Simulation summary

- monoclinic ordered Hf$_{0.25}$Zr$_{0.25}$Ti$_{0.5}$S$_{2}$ [P2]: SevenNet-l3i5 (machine-learned potential) G$_{H}$ 34.01 GPa, polycrystalline Young's modulus (Hill) 88.72 GPa, highest phonon frequency at q = 0 for the cell used in the calculation 375.3 cm⁻¹, ZrTiS$_{4}$–HfTiS$_{4}$ mixing energy (P21212 endmembers as reference) 0.118 meV atom⁻¹
- trigonal ordered AlP$_{0.5}$As$_{0.5}$ [P3m1], (11$\bar{2}$0)-oriented surface, 7.9 Å film: PBE+D3 EA 3.71 eV
- MgSiN2 [P3m1], (11-20) surface, 4.6 Å film: DFT (PBEsol) ⟨d$_{NN}$⟩ 1.769 angstrom, z$_{max}$ − z$_{min}$ of the slab's atomic positions 3.515 angstrom, minimum distance between any two atoms 1.635 angstrom
- orthorhombic ordered W$_{0.5}$Mo$_{0.5}$Se$_{2}$ [Pmmn], 2D sheet, 1 layer: r2SCAN+rVV10 EA 3.77 eV